Computed values

When a vanadium atom occupying a magnesium lattice site in B1 MgO is calculated with r2SCAN, the local moment on the V atom (charge 0, in its PAW sphere) is 2.60 μB.